Calculated properties

amorphous InGaZnO4, O atom (bonded to 1 In, 1 Ga and 2 Zn; 2.91 Å from the defect) at an O vacancy holding one H (charge +1; as H on metal; the missing O was bonded to 1 Ga and 2 Zn; nearest metals Zn at 1.8 Å, Zn at 2.6 Å, Ga at 3.5 Å, Zn at 3.6 Å and Zn at 3.6 Å) by DFT-r2SCAN (remark: such values missed their lab check; a learned potential made the glass; includes a lasting rearrangement of the glass) → ¹⁷O C_Q -3.12 MHz, quadrupolar asymmetry parameter η_Q 0.36
amorphous Ga-Zn-O with Ga:Zn = 2:1, O atom (bonded to 2 Ga and 1 Zn; 3.76 Å from the defect) at interstitial H (charge -1; as a hydroxyl; nearest metals Ga at 2.5 Å, Ga at 2.5 Å, Zn at 2.6 Å, Zn at 2.7 Å and Ga at 3.1 Å) by HSE06 on r2SCAN geometries (remark: such values missed their lab check; a learned potential made the glass; metals trap two of the electrons, and in HSE06 such forms are almost never as stable as charge +1; includes a lasting rearrangement of the glass) → ¹⁷O C_Q -3.92 MHz
amorphous oxide with a metal composition of In:Ga:Zn = 3:1:2, O atom (bonded to 3 In and 1 Zn; 2.83 Å from the defect) at an O vacancy holding one H (charge +1; as H on metal; the missing O was bonded to 3 In; nearest metals In at 2.0 Å, In at 2.3 Å, In at 2.5 Å, Zn at 3.6 Å and In at 3.7 Å) by HSE06 on r2SCAN geometries (remark: such values missed their lab check; a learned potential made the glass) → ¹⁷O C_Q -2.66 MHz
amorphous oxide with a metal composition of In:Ga:Zn = 4:2:3, O atom (bonded to 2 In and 2 Zn at 1.95 to 2.18 Å), defect-free, quenched sample 3 by r2SCAN with semicore states (remark: such values missed their lab check; a learned potential made the glass; the sign means little, as η is near 1) → ¹⁷O C_Q -2.53 MHz
amorphous In-Ga oxide (In:Ga = 1:1), O atom (bonded to 2 In and 2 Ga at 1.89 to 2.21 Å), defect-free, quenched sample 3 by LAK on r2SCAN geometries (remark: such values missed their lab check; a learned potential made the glass; the sign means little, as η is near 1) → ¹⁷O C_Q -0.89 MHz
amorphous oxide with a metal composition of In:Ga:Zn = 1:3:2, O atom (bonded to 2 Ga and 1 Zn; 3.52 Å from the defect) at interstitial H (charge -1; as a hydroxyl; nearest metals Zn at 2.5 Å, In at 2.7 Å, Ga at 2.8 Å, In at 2.8 Å and In at 3.0 Å) by HSE06 on r2SCAN geometries (remark: such values missed their lab check; a learned potential made the glass; metals trap two of the electrons, and in HSE06 such forms are almost never as stable as charge +1; includes a lasting rearrangement of the glass) → ¹⁷O C_Q 4.09 MHz
amorphous oxide with a metal composition of In:Ga:Zn = 2:2:1, O atom (bonded to 1 In and 2 Ga at 1.85 to 2.09 Å), defect-free, quenched sample 5 by DFT-r2SCAN (remark: such values missed their lab check; a learned potential made the glass) → ¹⁷O C_Q 5.69 MHz, quadrupolar asymmetry parameter η_Q 0.28
amorphous In-Ga-O with In:Ga = 2:1, O atom (bonded to 2 In and 1 Ga; 3.54 Å from the defect) at an O vacancy (charge 0; the missing O was bonded to 1 In and 2 Ga; nearest metals Ga at 2.0 Å, In at 2.1 Å, Ga at 2.3 Å, In at 2.4 Å and In at 3.2 Å) by LAK on r2SCAN geometries (remark: such values missed their lab check; a learned potential made the glass) → ¹⁷O C_Q 4.79 MHz
amorphous In-Ga-Zn oxide (In:Ga:Zn = 1:3:6), O atom (bonded to 1 Ga and 3 Zn; 3.54 Å from the defect) at an O vacancy (charge +2; the missing O was bonded to 1 Ga and 3 Zn; nearest metals Ga at 2.1 Å, Zn at 2.4 Å, Zn at 2.4 Å, Zn at 2.6 Å and Zn at 2.9 Å) by HSE06 on r2SCAN geometries (remark: such values missed their lab check; a learned potential made the glass; includes a lasting rearrangement of the glass) → ¹⁷O C_Q 3.47 MHz
amorphous In-Zn oxide (In:Zn = 5:1), O atom (bonded to 3 In and 1 Zn; 3.22 Å from the defect) at an O vacancy (charge +2; the missing O was bonded to 3 In and 1 Zn; nearest metals Zn at 2.5 Å, In at 2.6 Å, In at 2.7 Å, In at 2.7 Å and In at 3.0 Å) by HSE06 on r2SCAN geometries (remark: such values missed their lab check; a learned potential made the glass; the sign means little, as η is near 1) → ¹⁷O C_Q -3.25 MHz
amorphous oxide with a metal composition of In:Ga:Zn = 1:1:2, O atom (bonded to 1 Ga and 3 Zn at 1.86 to 2.19 Å), defect-free, quenched sample 4 by LAK on r2SCAN geometries (remark: such values missed their lab check; a learned potential made the glass; the sign means little, as η is near 1) → ¹⁷O C_Q 2.79 MHz
amorphous oxide with a metal composition of In:Ga:Zn = 2:3:1, O atom (bonded to 3 Ga; 3.95 Å from the defect) at interstitial H (charge -1; as a hydroxyl; nearest metals Zn at 2.4 Å, In at 2.5 Å, In at 2.5 Å, In at 2.6 Å and In at 2.9 Å) by HSE06 on r2SCAN geometries (remark: such values missed their lab check; a learned potential made the glass; metals trap two of the electrons, and in HSE06 such forms are almost never as stable as charge +1; includes a lasting rearrangement of the glass) → ¹⁷O C_Q 6.64 MHz
amorphous In-Ga-Zn oxide (In:Ga:Zn = 2:1:2), O atom (bonded to 2 In and 1 Zn; to 3 In and 1 Zn without the defect; 2.79 Å from the defect) at an O vacancy (charge 0; the missing O was bonded to 3 In and 1 Ga; nearest metals Ga at 1.8 Å, In at 2.0 Å, In at 2.4 Å, In at 2.5 Å and Ga at 3.5 Å) by DFT-r2SCAN (remark: such values missed their lab check; a learned potential made the glass) → ¹⁷O C_Q 4.09 MHz, quadrupolar asymmetry parameter η_Q 0.68
amorphous oxide with a metal composition of In:Ga:Zn = 1:2:1, O atom (bonded to 3 Zn; 3.00 Å from the defect) at an O vacancy holding one H (charge +1; as H on metal; the missing O was bonded to 1 In, 2 Ga and 1 Zn; nearest metals Zn at 1.9 Å, In at 2.0 Å, Ga at 2.4 Å, Ga at 2.9 Å and Ga at 3.2 Å) by LAK on r2SCAN geometries (remark: such values missed their lab check; a learned potential made the glass; includes a lasting rearrangement of the glass) → ¹⁷O C_Q 3.04 MHz
amorphous oxide with a metal composition of In:Ga:Zn = 5:1:3, O atom (of a hydroxyl; neighbours Zn at 2.04 Å (which has 5 O), In at 2.13 Å (6 O), In at 2.47 Å (4 O); H at 0.985 Å; 0.98 Å from the defect) at interstitial H (charge -1; as a hydroxyl; nearest metals Zn at 2.4 Å, In at 2.5 Å, In at 2.6 Å, In at 2.9 Å and In at 3.1 Å) by LAK on r2SCAN geometries (remark: such values missed their lab check; a learned potential made the glass; it may ionize in a larger cell; metals trap two of the electrons, and in HSE06 such forms are almost never as stable as charge +1; includes a lasting rearrangement of the glass) → ¹⁷O C_Q -5.05 MHz, quadrupolar asymmetry parameter η_Q 0.36
amorphous In-Zn-O with In:Zn = 1:5, O atom (bonded to 4 Zn at 1.89 to 2.39 Å), defect-free, quenched sample 2 by r2SCAN with semicore states (remark: such values missed their lab check; a learned potential made the glass) → ¹⁷O C_Q 2.97 MHz